Computed values

Al$_2$Pd$_2$Sr in No. 139 | r²SCAN, for the best-conducting or the mean polarisation (remark: above a zero of ε1 at 3.65 eV that is too damped to count) | first plasmon energy E$_p$ (best-conducting or mean polarisation): 12.41 eV
Lu$_2$CaC$_6$ in No. 139 | r²SCAN, for the best-conducting or the mean polarisation | first plasmon energy E$_p$ (best-conducting or mean polarisation): 2.69 eV
AlGaPd in No. 216 | r²SCAN, for the best-conducting or the mean polarisation (remark: above a zero of ε1 at 2.80 eV that is too damped to count) | first plasmon energy E$_p$ (best-conducting or mean polarisation): 16.11 eV
VTaC$_2$ in No. 166 | r²SCAN, for the best-conducting or the mean polarisation (remark: above a zero of ε1 at 1.98 eV that is too damped to count) | first plasmon energy E$_p$ (best-conducting or mean polarisation): 11.61 eV
Rb2Cd3SnBi4 in P-4m2 | r²SCAN+rVV10, for the best-conducting or the mean polarisation (remark: above a zero of ε1 at 0.31 eV that is too damped to count) | first plasmon energy E$_p$ (best-conducting or mean polarisation): 10.11 eV
HfTe$_3$ in No. 59 | r²SCAN, for the best-conducting or the mean polarisation | first plasmon energy E$_p$ (best-conducting or mean polarisation): 17.71 eV
Sr2Mg3Al in R-3m | r²SCAN, for the best-conducting or the mean polarisation | first plasmon energy E$_p$ (best-conducting or mean polarisation): 10.31 eV
Y2PdPt in Fm-3m, wavelength: 633, thickness: 10 | PBEsol, for the best-conducting or the mean polarisation (remark: above a zero of ε1 at 2.74 eV that is too damped to count) | first plasmon energy E$_p$ (best-conducting or mean polarisation): 11.18 eV
Ni$_2$TiScSi$_2$ in No. 11 | r²SCAN, for the best-conducting or the mean polarisation | first plasmon energy E$_p$ (best-conducting or mean polarisation): 18.07 eV
ZrRuB3 in Cmcm, wavelength: 450, thickness: 10 | PBEsol, for the best-conducting or the mean polarisation | first plasmon energy E$_p$ (best-conducting or mean polarisation): 21.81 eV
Ni$_4$YB in No. 191 | r²SCAN, for the best-conducting or the mean polarisation | first plasmon energy E$_p$ (best-conducting or mean polarisation): 12.03 eV
CaMgIn in P-62m, wavelength: 300, thickness: 10 | PBEsol, for the best-conducting or the mean polarisation (remark: above a zero of ε1 at 0.97 eV that is too damped to count) | first plasmon energy E$_p$ (best-conducting or mean polarisation): 10.80 eV